Calculated properties

| compound | symmetry | case | functional | remark | result |
|---|---|---|---|---|---|
| a-In-Zn-O (cation ratio In:Zn = 5:1) | - | O atom (bonded to 3 In; 3.27 Å from the defect) at interstitial H (charge +1; as a hydroxyl; nearest metals In at 2.4 Å, In at 2.6 Å, Zn at 2.8 Å, In at 2.8 Å and In at 2.8 Å) | HSE06 on r2SCAN geometries | such values missed their lab check; a learned potential made the glass | C_Q(¹⁷O) 4.44 MHz |
| otherwise bare anatase TiO2(001) slab carrying 0.8 adsorbed HCl per nm² | - | periodic surface cell, 1.28 nm² in area | r2SCAN+rVV10 | a rebuilt layer, which a real surface needn't reach; the starting surface has a lower form | vacuum level shift relative to the unmodified surface, referenced to the electrostatic potential deep in the slab 0.53 eV |
| near-surface O out-diffusion in Rh(111) | - | weakest-bound of 8 O adatoms per supercell (14.2 atoms/nm²), from its preferred site 2.15 to 4.3 Å below the surface to its preferred subsurface site in the top 2.15 Å, others still adsorbed | BEEF-vdW on rescaled rev-vdW-DF2 geometries | not checked against measurements | energy barrier for the entire pathway, neglecting zero-point vibrational energy 1.14 eV |
| N1 Ta2 | P-31m | Fe_N, most favorable crystallographically distinct site | optB86b-vdW on r2SCAN geometries | not checked against measurements | Fe impurity formation energy, referenced to bulk Fe and N2 6.10 eV |
| clean tantalum (110) surface | - | ordered monolayer of the thiol C6HF5S (R-SH → RS* + ½ H2, R = pentafluorophenyl), coverage 4.35 molecules nm⁻², 2 per surface cell | rev-vdW-DF2 | not checked against measurements | reaction energy per molecule relative to the uncoated surface and gas-phase molecules (negative = favorable) -2.93 eV; energy change per unit area on reaction of the gas with the uncoated surface (negative if energy is released) -12.7 eV/nm²; work function of the unfunctionalized surface 4.99 eV |
| Mg at the Σ3 (111)[1-10] symmetric tilt grain boundary (coherent twin) in fcc Ir | - | 1.3 solute atoms per nm² | RPBE | the same calculation in r2SCAN missed its lab check | strongest-binding-site segregation energy, relative to the most stable site in bulk Ir (negative if bound) -0.18 eV |
| H2O* → OH* + H* on Ru/Si-terminated RuSi(110) (CsCl-type) with 13.4 O per nm² already adsorbed | - | slab area 0.97 × 10⁻¹⁴ cm² per cell | harmonic transition-state theory on rev-vdW-DF2 | this method missed its lab check on clean surfaces' barriers; the layer has a lower arrangement that the search missed; the surface itself rearranges; the layer rearranges into a higher form than its reference, and a lower one may exist; may include a further rebuilding of the surface; any barrier to entering the layer is left out | log10 of the probability of reaction per impinging gas molecule at 300 °C, provided the layer does not block it -4.3 |
| [Ga(H2O)6]³⁺(aq) + C7H5N2⁻(aq) ⇌ [Ga(C7H6N2)(OH)(H2O)4]²⁺(aq) + H2O | - | ligand, in any protonation state: benzimidazole | ωB97M-V/C-PCM//B3LYP-D4 with no outer waters | the same calculation in ωB97M-V/SMD missed its lab check | base-10 logarithm of the binding constant K at 25 °C 33.7 |